DFT results

| Formula | Symmetry | System | Method | Remark | Result |
|---|---|---|---|---|---|
| InGa₇TeSe₇ | P3m1, no. 156 | neutral missing Ga atom (v_Ga) (site 2 of 7), 48-atom simulation cell, with respect to the elemental phases | MACE-MPA-0+D3(BJ) (machine-learned potential) | - | E_f 2.08 eV |
| Zr2NbTe6 | C2/m | sheet, 1 layer | HSE06+D3(BJ) | doubtful: it includes the strain energy of another functional's geometry | formation energy per atom -0.60 eV atom⁻¹ |
| Zr₃TiIn₃Se₈ | R3̄m, no. 166 | - | r²SCAN | - | density of states N(E) averaged over approximately E_F ± 0.4 eV 0.516 states/eV per atom |
| Y₃Pd₂Cu | P3̄m1, no. 164 | Li-for-Pd substitution (Li_Pd) (site 3 of 3), site fraction 1/12 | r²SCAN | - | substitution energy 1.84 eV |
| WMo₃Ge₅Si₃ | P4mm, no. 99 | neutral Ge-on-Si antisite defect (Ge_Si) (next to 1 Ge, 1 Mo, 4 Si and 4 W), 48-atom simulation cell, with respect to the elemental phases | r2SCAN+SOC | doubtful: it includes the strain energy of another functional's geometry | E_f 0.69 eV |
| HgIn2PbCl4 | C2/m | - | HSE | - | smallest interatomic separation 2.904 angstrom |
| AuAg4In | Cmmm | - | GGA-PBEsol | - | volume 17.4 A^3/atom |
| Zr₃TiSe₈ | R3̄m, no. 166 | two-dimensional structure, number of layers: 2 | HSE06+D3 | - | electron affinity (EA) 5.25 eV |
| XA-type Fe₂CoSi | - | - | optB88-vdW | - | density of states N(E) averaged over approximately E_F ± 0.2 eV 0.394 states/eV per atom; average v_F 4.181 10⁵ m/s; near-E_F spin polarization 51.42 %; highest spin moment of any atom 2.568 μ_B |
| V₃Cr | C2/m, no. 12 | - | GGA-PBEsol | - | volume 12.4 A^3/atom |
| L21 HfNi₂Al | - | - | GGA-PBEsol | - | density of states N(E) averaged over approximately E_F ± 0.4 eV 0.663 states/eV per atom |
| IrCo | I4₁/amd, no. 141 | - | PBEsol+DMFT | - | computed bandgap energy 0.00 eV |
| ZrPd₆Au₂ | C2/m, no. 12 | (1 0 0) slab, film 12.6 angstroms in thickness | r²SCAN | - | computed bandgap energy 0.00 eV |
| CaZr₂TeO₈ | Cmmm, no. 65 | Cl-for-O substitution (Cl_O) (next to 1 Ca, 1 Te and 1 Zr), site fraction 1/16 | HSE | - | computed energy gap between occupied and unoccupied states 0.000 eV |
| Sc₃Pt₂Al | Immm, no. 71 | (1 0 0) slab, film 3.5 angstroms in thickness | vdW-DF3-opt1 | - | workfunction 3.21 eV |
| BaPd₂Ga | Pmmn, no. 59 | neutral Ba self-interstitial (Baᵢ), 32-atom simulation cell, with respect to the elemental phases | r2SCAN-L | doubtful: it includes the strain energy of another functional's geometry | E_f 2.07 eV |
| Pd₇Al | Fm3̄m, no. 225 | neutral missing Pd atom (v_Pd) (next to 12 Pd), 32-atom host supercell | mBEEF | - | density of states N(E) averaged over approximately E_F ± 0.4 eV 1.060 states/eV per atom |
| Fe2BiSbO8 | Immm | - | r²SCAN | not the ground state | theoretical density 6.811 g/cm³; mean NN distance 2.005 angstrom; length of lattice vector a 6.316 angstrom; cell parameter along the b axis 6.543 angstrom; lattice constant c 6.731 angstrom; average distance from Bi to its 6 nearest neighbors 2.099 angstrom |
| BaAgSb | - | slab cut parallel to the (100) plane, approximately 7 Å thick, indexed in the ordered unit cell, with Au on the outermost Ag sites | HSE | - | workfunction 3.34 eV |
| Hf₃Zn₂ | P4/mmm, no. 123 | (1 1 0) slab, film 9.1 angstroms in thickness | GGA-PBEsol | - | density of states N(E) averaged over approximately E_F ± 0.2 eV 0.987 states/eV per atom |
| Ta₂CSb₂ | R3̄m, no. 166 | - | r2SCAN+D3(BJ) | - | length of lattice vector a 3.230 angstrom; lattice constant c 32.21 angstrom; theoretical density 10.57 g/cm³; mean NN distance 2.501 angstrom; average interlayer spacing 10.74 angstrom |
| Mo₁₅Co | Pm3̄m, no. 221 | neutral missing Mo atom (v_Mo) (site 1 of 4), 32-atom host supercell | r²SCAN | - | density of states N(E) averaged over approximately E_F ± 0.4 eV 0.721 states/eV per atom; near-E_F spin polarization 5.36 %; net spin magnetisation per cell 4.415 μ_B; highest spin moment of any atom 1.824 μ_B |
| Fe5CoPd3Pt | Pmm2 | - | r²SCAN | - | magnetic moment per atom 1.89 μB/atom |
| LaAg₂Zn₂ | I4/mmm, no. 139 | (1 0 0) slab, film 6.4 angstroms in thickness | HSE12s | - | workfunction 3.35 eV |